r2SCAN predicts that D022 niobium trialuminide (space group I4/mmm) (remark: may be too low, without LO-TO splitting) has a highest phonon frequency ω_max of 400 1/cm.
r2SCAN predicts that Ni₂OTi₄ (space group Fd3̄m) has a highest phonon frequency ω_max of 480 1/cm, a ⟨ωph⟩ of 248 1/cm, a Debye temperature ΘD based on the mean phonon frequency ⟨ω⟩ of 475 K, a largest frequency gap in the phonon band structure of 111 1/cm, a zero-point energy (ZPE) of 46.1 meV atom⁻¹ and a cV(298 K) of 0.471 J/(g K).
r2SCAN+U+rVV10 gives Tl₂MnF₅·H₂O (space group Cmcm) a highest phonon frequency ω_max of 3535 1/cm, a highest longitudinal-optic mode frequency at the Brillouin zone centre of 3535 1/cm, a ⟨ωph⟩ of 492 1/cm, a Debye temperature ΘD based on the mean phonon frequency ⟨ω⟩ of 943 K, a largest frequency gap in the phonon band structure of 1804 1/cm and a zero-point energy (ZPE) of 91.4 meV atom⁻¹.
r2SCAN predicts that BaNb₇O₉ (space group P4/mmm) (remark: may be too low, without LO-TO splitting) has a highest phonon frequency ω_max of 633 1/cm.
r2SCAN+U predicts that CoNiO₆Te₂ (space group C2) has a highest phonon frequency ω_max of 762 1/cm, a highest longitudinal-optic mode frequency at the Brillouin zone centre of 761 1/cm, a ⟨ωph⟩ of 332 1/cm, a Debye temperature ΘD based on the mean phonon frequency ⟨ω⟩ of 636 K, a largest frequency gap in the phonon band structure of 51 1/cm and a zero-point energy (ZPE) of 61.7 meV atom⁻¹.
r2SCAN gives SbB3O6 (space group C2) a highest phonon frequency ω_max of 1530 1/cm, a highest longitudinal-optic mode frequency at the Brillouin zone centre of 1530 1/cm, a ⟨ωph⟩ of 612 1/cm, a Debye temperature ΘD based on the mean phonon frequency ⟨ω⟩ of 1174 K, a largest frequency gap in the phonon band structure of 82 1/cm and a zero-point energy (ZPE) of 113.8 meV atom⁻¹.
r2SCAN predicts that CaMgNi4 (space group F-43m) has a highest phonon frequency ω_max of 284 1/cm, a ⟨ωph⟩ of 188 1/cm, a Debye temperature ΘD based on the mean phonon frequency ⟨ω⟩ of 360 K, a largest frequency gap in the phonon band structure of 0 1/cm, a zero-point energy (ZPE) of 34.9 meV atom⁻¹ and a cV(298 K) of 0.465 J/(g K).
r2SCAN predicts that Fe7Ir (space group Im-3m) has a highest phonon frequency ω_max of 316 1/cm, a ⟨ωph⟩ of 210 1/cm, a Debye temperature ΘD based on the mean phonon frequency ⟨ω⟩ of 403 K, a largest frequency gap in the phonon band structure of 0 1/cm, a zero-point energy (ZPE) of 39.1 meV atom⁻¹ and a cV(298 K) of 0.312 J/(g K).
r2SCAN+U predicts that FeNbO4 (space group C2/m) has a highest phonon frequency ω_max of 992 1/cm, a highest longitudinal-optic mode frequency at the Brillouin zone centre of 985 1/cm, a ⟨ωph⟩ of 373 1/cm, a Debye temperature ΘD based on the mean phonon frequency ⟨ω⟩ of 716 K, a largest frequency gap in the phonon band structure of 0 1/cm and a zero-point energy (ZPE) of 69.4 meV atom⁻¹.
r2SCAN+rVV10 gives Hg(HF)2(AsF6)2 (space group P-1) a highest phonon frequency ω_max of 3413 1/cm, a highest longitudinal-optic mode frequency at the Brillouin zone centre of 3411 1/cm, a ⟨ωph⟩ of 449 1/cm, a Debye temperature ΘD based on the mean phonon frequency ⟨ω⟩ of 861 K, a largest frequency gap in the phonon band structure of 2534 1/cm and a zero-point energy (ZPE) of 83.5 meV atom⁻¹.
r2SCAN+rVV10 gives zinc hexafluoroantimonate (space group P1̄) a highest phonon frequency ω_max of 724 1/cm, a highest longitudinal-optic mode frequency at the Brillouin zone centre of 724 1/cm, a ⟨ωph⟩ of 308 1/cm, a Debye temperature ΘD based on the mean phonon frequency ⟨ω⟩ of 591 K, a largest frequency gap in the phonon band structure of 119 1/cm and a zero-point energy (ZPE) of 57.3 meV atom⁻¹.
r2SCAN+U gives PbVO3 (space group P4mm) a highest phonon frequency ω_max of 978 1/cm, a highest longitudinal-optic mode frequency at the Brillouin zone centre of 968 1/cm, a ⟨ωph⟩ of 325 1/cm, a Debye temperature ΘD based on the mean phonon frequency ⟨ω⟩ of 623 K, a largest frequency gap in the phonon band structure of 198 1/cm and a zero-point energy (ZPE) of 60.4 meV atom⁻¹.